Formula & Theory & Remark & Thermochemical threshold energy at 0 K [eV] \\
\hline
electron-induced heterolytic cleavage of gas-phase Pd(OH) into the Pd cation and the OH anion & PBE0-D3(BJ)//ωB97X-D3(BJ) & not checked against measurements & 9.01 \\